Simulation summary

ordered PbHf₀.₅Zr₀.₅O₃ in I4/m, tetragonal by revTPSS (remark: doubtful: it includes the strain energy of another functional's geometry) → formation energy -2.56 eV/atom
ordered In₀.₅Ga₀.₅As in Pmn2₁, orthorhombic by LDA → cell volume per atom 24.6 Å3/atom
ordered Al₀.₅Ga₀.₅N in P3m1, trigonal by PBEsol → calculated Eg^dir 2.816 eV
VMoC in I-4m2, tetragonal by PBEsol → formation energy -0.26 eV/atom
CsAlSeTe in Fmmm by GW (G0W0@PBE) → calculated Eg^dir 3.525 eV
In₂GaSe₃ in C2/m, monoclinic, ε_biax = -1.5% in the (001) plane by LDA → calculated electronic band gap 0.85 eV
gamma-TiH in P4₂/mmc, tetragonal, +2.4% biaxial strain in (001), no Poisson relaxation by r2SCAN (remark: without LO-TO splitting) → highest-frequency Γ mode without LO–TO splitting 1372 1/cm
Fe₇Co in P2/m, monoclinic by MACE-MPA-0 (machine-learned potential) (remark: without LO-TO splitting) → highest-frequency Γ mode without LO–TO splitting 272 1/cm